Simulation summary

crystal, symmetry, case, observed, method, remark, calculated bandgap [eV]
Al2BN3, -, "2D slab, -2% equibiaxial in-plane strain", -, HSE06@PBE, -, 4.47
hexagonal HoB2, P6/mmm, under biaxial strain of +2% in the (0001) plane, -, GGA-PBE, -, 0.00
monoclinic Cs3Bi7Se12, Cm, -, -, HSE06@PBE, -, 1.05
tetragonal TaWC2, P4/mmm, under biaxial strain of +1.2% in the (100) plane, -, r²SCAN, -, 0.00
tetragonal ZrSi4GeN8, I-4, under biaxial strain of +1.6% in the (001) plane, -, mBJ, -, 3.33
trigonal Ge7Si, P3m1, -, -, revPBE, doubtful: the gap is so narrow that the bands may be crossed or inverted, 0.14
Ti2NbVO8, Cmm2, -, -, RPBE, -, 0.00
trigonal MgCd2HgS4, P3m1, -, -, r²SCAN, -, 1.18
calcite-type MnCO3, -, -0.5% uniaxial strain parallel to [11-20], -, GGA-PBEsol, -, 2.12
tetragonal Mg2CrMoO8, I-4m2, -, -, MS2, doubtful, 2.69
cubic NiV2, Fm-3m, -, -, PW91, -, 0.00
orthorhombic ZrWGe, Ima2, -, -, GGA-PBEsol, -, 0.00
VMoSe2Te2, P-6m2, -, -, r2SCAN+rVV10, -, 0.00
tetragonal SnSiO4, P-421m, -, -, r2SCANh, -, 3.38
monoclinic BaNCSCl, P21/m, +3% uniaxial strain parallel to [010], -, HSE06@PBE, -, 5.30
monoclinic WTeMo2O12, Cm, -1.5% biaxial (001) strain at constant perpendicular cell length, -, GGA-PBEsol, -, 1.14
orthorhombic Ni6AlBi, Pmm2, -, -, BLYP, -, 0.00
tetragonal LiBeP, P4/nmm, -, -, GW (G0W0@PBE), -, 2.02
InGaPAs, Pmm2, -, -, PBEsol+D3(BJ), -, 0.29
tetragonal CoAl3, P4/mmm, +2.4% biaxial (001) strain at constant perpendicular cell length, -, r2SCAN+rVV10, -, 0.00
Y2SSe2, P-6m2, -, -, rSCAN, -, 1.19
monoclinic HfO2, P21/c, -, "band gap 6.0 eV (monoclinic, approximate)", PW91, -, 3.99
Fe3Ga3N4Cl4, Imm2, +1.6% biaxial strain in the (001) plane, -, GGA-PBEsol, -, 0.00
monoclinic Mg3CdZn4O8, Pm, -, -, rVV10+U, -, 1.44
orthorhombic CaCl2, Pnnm, -, "band gap 10.5 eV (single crystal, XPS and quantum yield)", GW (G0W0@PBE), -, 8.46
Ba3Si6N2O12, P-3, +1% uniaxial strain along [1-100], "unstrained Ba3Si6N2O12 (P-3): optical gap 5.25 eV (powder, Tauc plot with exponent 1/2, diffuse reflectance)", r²SCAN, -, 5.31
monoclinic In2PAs, Cm, -, -, PBE+D3, -, 0.00
orthorhombic W2MoS9, Cmmm, at a pressure of 0.5 GPa, -, r²SCAN, -, 0.00
rocksalt PbTe, -, under biaxial strain of +0.5% in the (001) plane, "unstrained PbTe (rock salt, Fm-3m): band gap 0.32 eV (300 K)", PBE0@PBE, -, 1.61
tetragonal HfZrO4, P-4m2, "+1.12% shear, axes [110] and [001]", -, HSE06@PBE, -, 6.28
rock-salt MgS, Fm-3m, -2% biaxial strain in the (001) plane, -, B3LYP, -, 4.17
tetragonal Ba2SbVO6, P4/mmm, "AFM, alternating (100) planes", -, GGA-PBE, -, 0.00